{"formula": "gas-phase ion-pair formation e⁻ + C5Me5 → C9H12⁺ (SMILES CC1=C(C)C(C)=C(C)[C]1) + CH3⁻ + e⁻", "case": "parent molecule: pentamethylcyclopentadienyl radical", "xc": "B2GP-PLYP-D3(BJ)//ωB97X-D3(BJ)", "remark": "not checked against measurements; a ground state's spin is unsure", "thermodynamic threshold (T = 0 K) [eV]": 11.54}
{"formula": "InGaZnO4", "sg": "P2/m", "case": "vacancy of O next to a vacancy of Zn, with its cations ordered, on the O site with 2 Ga + 2 Zn neighbours at a mean 1.99 Å, net spin 1 μB at charge +1 and 0 μB at charge 0", "xc": "HISS", "remark": "one charge is never the lowest (negative U); this method missed its lab check", "(0/+) level relative to the valence band maximum [eV]": 1.10, "(0/+) level's depth below the conduction band minimum [eV]": 2.94}
{"formula": "amorphous HfO2 with 6.7 OH per nm²", "case": "reaction O-H* + Hf(OtBu)4 → O-Hf(OtBu)3* + tBuOH (Hf(OtBu)4 = tetrakis(tert-butoxo)hafnium) at a full inhibitor layer of trimethoxy(propyl)silane (bound by Si(nPr)(OMe)3 + H* → SiC5H13O2* + CH4O; 2.5 per nm²), 1.19 nm² cell", "xc": "r²SCAN+rVV10", "remark": "not checked against measurements; from a constrained structure, not a true saddle; one patch of a glass that a learned potential made", "apparent activation energy relative to the separated reactants [eV]": 3.38, "TS energy on the inhibited surface relative to that on the uninhibited surface, each at its best site [eV]": 5.46}
{"formula": "indium phosphide (InP)", "case": "Au_In center, charge q = 0, 2S = 2, n_def = 1×10²⁰ cm⁻³", "xc": "PBEsol (partly with r²SCAN force constants) + T-matrix and Boltzmann transport", "remark": "the same calculation in r2SCAN missed its lab check; leaves out scattering by the defect's spin or reorientation; from a small supercell, whose images affect the defect strongly; sensitive to a small gap between the defect's levels", "mode-averaged phonon-defect scattering rate at 0.5 THz with only the interatomic force constants (IFCs) perturbed [ns⁻¹]": 1.3, "mode-averaged phonon-defect scattering rate at 1 THz with only the interatomic force constants (IFCs) perturbed [ns⁻¹]": 93, "mode-averaged phonon-defect scattering rate at 1.5 THz with only the interatomic force constants (IFCs) perturbed [ns⁻¹]": 58, "mode-averaged phonon-defect scattering rate at 2 THz with only the interatomic force constants (IFCs) perturbed [ns⁻¹]": 65, "mode-averaged phonon-defect scattering rate at 3 THz with only the interatomic force constants (IFCs) perturbed [ns⁻¹]": 6.0}
{"formula": "Sc/Ta co-substituted Pca2₁ HfO₂ (Sc on 3.12% of cation sites, Ta on 3.12% of cation sites)", "case": "zero external stress, one special quasi-random Hf₃₀ScTaO₆₄ cell, domain-wall-free switching with interchange of the spacer and polar layers", "xc": "r²SCAN+rVV10", "volume per cation site at the transition state [Å^3]": 35.08, "calculated bandgap energy (at the transition state) [eV]": 4.77}
{"formula": "Mo(HN(CH3)2)(N(CH3)2)(NH2) adsorbed on Mo/N-terminated β-Mo2N(001)", "xc": "rev-vdW-DF2", "adsorbate net charge from Bader charge analysis [e]": -0.24, "ΔΦ_ads at an area of 1.08 nm² per adsorbate [eV]": -1.50, "top harmonic vibrational frequency of the adsorbed species [cm⁻¹]": 3385}
{"formula": "gas-phase dissociation TiCl2(NEt2) → TiCl(NEt2) + Cl", "xc": "ωB97M-V//ωB97X-D3(BJ)", "remark": "not checked against measurements", "dissociation energy at 0 K [eV]": 4.75}
{"formula": "silicon nitride (Si₃N₄)", "case": "recoiling N atom, β-Si₃N₄ type, PKA site: off 3-fold axes, CN = 3 (Si), cell: 182 atoms, 0 K, recoil angle to a neighbor→PKA bond vector ≈ 3°, to a PKA→neighbor bond vector = 54°, to c = 93°, impact parameter b = 0.2 Å for N at 4.2 Å along the recoil direction", "xc": "r²SCAN molecular dynamics", "remark": "not checked against measurements", "stored defect energy after relaxation (20.6 eV PKA) [eV]": 10.34}
{"formula": "anatase TiO2", "sg": "I41/amd", "case": "Au on Ti's site", "xc": "DD-RSH-CAM", "remark": "a charge may not be stable", "zero-phonon line for electron capture in charge state +1 [eV]": 2.35, "relaxation energy for electron capture in charge state +1 [eV]": 1.16, "average vibrational quantum for electron capture by a centre of charge +1 [meV]": 85, "lower-bound Huang-Rhys factor for capture of an electron by the defect with charge +1": 13.7, "classical NMP barrier (e⁻ capture, initial charge state +1) [eV]": 0.31, "Eem (radiative e⁻ capture, initial charge +1) [eV]": 1.19}
{"formula": "the gas-phase ligand exchange HfF4 + Al(CH3)3 → Hf(CH3)F3 + Al(CH3)2F", "xc": "ωB97M-V//ωB97X-D3(BJ)", "remark": "not checked against measurements", "ΔH_rxn at 298 K [kJ/mol]": 11.1, "free enthalpy of reaction ΔrG at 100 °C and 1 bar [kJ/mol]": 2.5, "free enthalpy of reaction ΔrG at 200 °C and 1 bar [kJ/mol]": 0.0, "free enthalpy of reaction ΔrG at 300 °C and 1 bar [kJ/mol]": -2.5, "free enthalpy of reaction ΔrG at 400 °C and 1 bar [kJ/mol]": -5.0}
{"formula": "the gas-phase ion-pair formation e⁻ + SiF2(SMe) → SiF(SMe)⁺ + F⁻ + e⁻", "xc": "PBE0-D3(BJ)//ωB97X-D3(BJ)", "remark": "not checked against measurements", "thermodynamic threshold (T = 0 K) [eV]": 10.27}
{"formula": "AlH2Cp adsorbed on Al-terminated θ-CuAl2(001)", "xc": "r²SCAN+rVV10//rev-vdW-DF2", "remark": "the same calculation in rev-vdW-DF2 missed its lab check", "formation energy (against AlH2Cp(g)) [eV]": -2.02, "E_form (ref. Al(s), CH₄(g), H₂(g)) [eV]": 5.40}
{"formula": "reaction MoF* + H* → Mo* + HF* on Mo/Si-terminated tetragonal MoSi2(110)", "xc": "harmonic transition-state theory on optB88-vdW//rev-vdW-DF2", "remark": "the same calculation in rev-vdW-DF2 missed its lab check on barriers; the saddle is only one stage's, and another may be higher; DFT didn't follow the whole path", "common logarithm of the rate constant of the forward reaction in s⁻¹ per site, at 200 °C and unit coverages": -7.7, "common logarithm of the rate constant of the forward reaction in s⁻¹ per site, at 300 °C and unit coverages": -4.1, "common logarithm of the rate constant of the forward reaction in s⁻¹ per site, at 400 °C and unit coverages": -1.5, "common logarithm of the rate constant of the back reaction in s⁻¹ per site, at 300 °C and unit coverages": 12.2}
{"formula": "surface-bound MoBr₄ on silicon-terminated Mo₃Si(110)", "xc": "rev-vdW-DF2", "shortest Mo-Mo bond length at the adsorbate/surface interface [Å]": 2.40, "smallest bond length between Mo of the adsorbate and Si of the surface [Å]": 2.55, "smallest bond length between Br of the adsorbate and Mo of the surface [Å]": 2.73, "smallest bond length between Br of the adsorbate and Si of the surface [Å]": 2.53, "longest Mo-Br bond length in the adsorbate [Å]": 2.67}
{"formula": "α-Al2O3", "sg": "R-3c", "case": "Pd on Al's site, net spin 1 μB at charge -2 and 0 μB at charge -3", "xc": "HISS", "remark": "this method missed its lab check", "(3-/2-) level relative to the valence band maximum [eV]": 7.57, "(3-/2-) level's depth below the conduction band minimum [eV]": 1.88}
{"formula": "bare Rh(111) surface", "case": "surface Rh atom (bonded to 9 Rh, and to Si of the adsorbate; level with the adsorbate-free surface's top heavy atom) beside intact adsorbed SiH(NMe2)3, 1.01 nm⁻² coverage", "xc": "PBEsol ΔSCF on r²SCAN+rVV10 geometries", "remark": "its lab check passed, but had no case like this; partly dissociated, with a bond stretched by over 18%; at best metastable, as a reacted form is lower", "Rh 3d5/2 core-level binding energy (CLBE, Fermi-level reference, aligned to one measured peak) [eV]": 307.01, "binding energy offset of the rhodium 3d5/2 photoemission peak from the substrate's own peak [eV]": -0.21}
{"formula": "gaseous dichlorosilane (SiH2Cl2)", "case": "Si atom (bonded to 2 H and 2 Cl), gas phase, single molecule", "xc": "RPBE ΔSCF on r²SCAN+rVV10 geometries", "vacuum-referenced Si 2p3/2 core-level binding energy calibrated against one experimental peak [eV]": 108.69, "EB(Si 2p3/2) − EB(Si 2p3/2 of Si bonded to 4 H in gas-phase SiH₄) [eV]": 1.59}
{"formula": "an interstitial O2 molecule in amorphous Ga2O3", "xc": "r2SCAN", "remark": "a learned potential made the glass; not checked against measurements, and a related check on crystals missed", "standard deviation of the transition level ε(0/-2) over void-adjacent sites [eV]": 0.23, "standard deviation of the transition level ε(0/-1) over void-adjacent sites [eV]": 0.41, "standard deviation of the transition level ε(-1/-2) over void-adjacent sites [eV]": 0.40}
{"formula": "Al-doped m-HfO₂ (P21/c), 12.5 cat% Al, with 3.12% compensating O vacancies", "case": "polar-phase (001) in-plane lattice, ε∥ = -2%, this phase in its lowest-energy epitaxial orientation, single quasirandom Hf₂₈Al₄O₆₂ supercell", "xc": "LDA", "remark": "not checked against measurements", "pseudocubic short-axis length [Å]": 4.838, "intermediate edge length of the pseudocubic cell [Å]": 5.079, "longest pseudocubic axis [Å]": 5.214}
{"formula": "gaseous BMe(OH)2", "case": "name: dihydroxy(methyl)borane", "xc": "binary-encounter-Bethe (BEB) theory on Hartree-Fock orbitals with an ωB97M-V threshold", "remark": "not checked against measurements", "rate coefficient for ionization by electron impact (Maxwell–Boltzmann distribution, k_BT_e = 2 eV) [m³/s]": 5.7e-17, "rate coefficient for ionization by electron impact (Maxwell–Boltzmann distribution, k_BT_e = 3 eV) [m³/s]": 7e-16, "rate coefficient for ionization by electron impact (Maxwell–Boltzmann distribution, k_BT_e = 5 eV) [m³/s]": 6.3e-15, "rate coefficient for ionization by electron impact (Maxwell–Boltzmann distribution, k_BT_e = 10 eV) [m³/s]": 4.2e-14}
{"formula": "the reaction Co(Me-amd)2* → Co(Me-amd)* + Me-amd* on Al/Co-terminated CoAl(110)", "case": "Me-amd: N,N'-dimethylacetamidinate", "xc": "harmonic transition-state theory on RPBE//rev-vdW-DF2", "remark": "DFT didn't follow the whole path", "log10 of the forward rate constant in s⁻¹ at 200 °C": 10.6, "log10 of the forward rate constant in s⁻¹ at 300 °C": 11.0, "log10 of the forward rate constant in s⁻¹ at 400 °C": 11.2, "common logarithm of the rate constant of the back reaction in s⁻¹ per site, at 300 °C and unit coverages": 4.0, "log10 of the probability of reaction per surface impingement from the gas at 300 °C": -8.1}
{"formula": "Pt(CH3)3Cp adsorbed on Si-terminated PtSi(011) (axes b < a < c)", "xc": "r²SCAN+rVV10//rev-vdW-DF2", "remark": "the same calculation in rev-vdW-DF2 missed its lab check on binding energies", "adsorption free energy in the harmonic approximation at 200 °C and 10 Pa [eV]": 0.33, "adsorption free energy in the harmonic approximation at 300 °C and 10 Pa [eV]": 0.61, "adsorption free energy in the harmonic approximation at 400 °C and 10 Pa [eV]": 0.89}
{"formula": "sublimation 1/2 Al2(NHtBu)2Cl4(s) → AlC4Cl2H10N(g)", "case": "molecular solid, P21/c, 2 f.u. per primitive cell, assumed isostructural with the gallium analogue", "xc": "PBE0-D4//rev-vdW-DF2", "remark": "the same calculation in rev-vdW-DF2 missed its lab check on differences between like compounds", "energy of sublimation in the static-lattice approximation [kJ/mol]": 202.9, "sublimation enthalpy ΔH_sub at 298 K [kJ/mol]": 196.8}
{"formula": "unsupported 4-cation-layer (111) slab cleaved from ferroelectric o-Hf₀.₅Zr₀.₅O₂ (Pca21)", "case": "[001] polar axis, Hf and Zr on alternating atomic planes, pristine surfaces", "xc": "HSE06 on r²SCAN+rVV10 geometries", "remark": "not checked against measurements; the k-mesh can miss a band edge", "IE (positive polar face) [eV]": 6.30, "ionization energy (IE) at the face with negative polarization charge [eV]": 7.91, "Eea (positively polarised face) [eV]": 2.09, "electron affinity E_vac − EC on the side with negative bound polarization charge [eV]": 3.70, "calculated bandgap energy (counting any surface states) [eV]": 4.21}
{"formula": "the reaction SiCl3N(CH3)2* → SiCl2N(CH3)2* + Cl* on Si-terminated tetragonal WSi2(112)", "xc": "harmonic transition-state theory on optB88-vdW//rev-vdW-DF2", "remark": "the same calculation in rev-vdW-DF2 missed its lab check on barriers", "log10 of the forward rate constant in s⁻¹ at 200 °C": 5.1, "log10 of the forward rate constant in s⁻¹ at 300 °C": 6.4, "log10 of the forward rate constant in s⁻¹ at 400 °C": 7.3, "common logarithm of the rate constant of the back reaction in s⁻¹ per site, at 300 °C and unit coverages": -5.7, "log10 of the probability of reaction per surface impingement from the gas at 300 °C": -3.5}
{"formula": "[Zn(NH₃)₂(H₂O)₄]²⁺(aq)", "case": "geometry: octahedral, multiplicity: 1", "xc": "ωB97M-V/SMD//B3LYP-D4 with no outer waters", "Wiberg bond order between zinc and the ammonia nitrogen": 0.17, "Wiberg bond index for Zn–O(aqua)": 0.09}
{"formula": "dehydrated amorphous SiO₂ surface exposing strained silicon atoms and bearing 1.4 free OH groups per square nanometer", "case": "N atom (bonded to 2 C, and to Si of the surface) of intact adsorbed imidazole, 0.69 nm⁻² coverage", "xc": "PBEsol ΔSCF on r²SCAN+rVV10 geometries", "remark": "its lab check passed, but had no case like this; one small patch, and a learned potential made the glass; the surface is metastable, as it has a lower form", "N 1s binding energy (referenced to the vacuum level of the adsorbate-free surface, calibrated to one measured line) [eV]": 407.07}
{"formula": "step from cyclo[CCH₂CH₂CHCHCH₂CH₂CH]* and O* (initial state) to cyclo[CCCH₂CH₂CHCHCH₂CH₂]* and OH* (final state) on the Ru(0001) facet", "xc": "optB88-vdW//rev-vdW-DF2", "remark": "not checked against measurements", "ΔEr (each adsorbed species calculated separately) [eV]": 0.14}
{"formula": "SiClOC(CH3)(CHC(CH3)(O)) adsorbed on Ru/Si-terminated CsCl-type RuSi(110)", "xc": "RPBE//rev-vdW-DF2", "remark": "the same calculation in rev-vdW-DF2 missed its lab check", "E_form relative to CH₄, H₂O, SiH₄, HCl and H₂ gases [eV]": 5.41}
{"formula": "gas-phase dissociation Ge(vinyl)2 → Ge(vinyl) + C2H3", "xc": "PBE0-D3(BJ)//ωB97X-D3(BJ)", "remark": "not checked against measurements", "dissociation energy at 0 K [eV]": 3.15}
{"formula": "tetragonal Al₃CuLa", "sg": "I4mm", "case": "r2SCAN-optimized geometry", "xc": "HSE06 + Boltzmann transport with a constant mean free path", "remark": "the same calculation in r2SCAN missed its lab check", "apparent carrier conc. n_Hall at 295 K (from magnitude of avg. RH) [×10²² cm⁻³]": 1.41, "carrier Hall mobility normalised to a mean free path of 1 nm at 295 K [cm²/(V s)]": 2.19}
{"formula": "CuAu-ordered GaAlAs2", "sg": "P-4m2", "case": "Cd on Ga's site, an ordered alloy", "xc": "DD-RSH-CAM", "nearest-neighbour Cd–As distance, charge state 0 [Å]": 2.59, "magnitude of the Cd displacement from its lattice site for defect charge 0 [Å]": 0.01, "nearest-neighbour Cd–As distance, charge state -1 [Å]": 2.59, "magnitude of the Cd displacement from its lattice site for defect charge -1 [Å]": 0.01}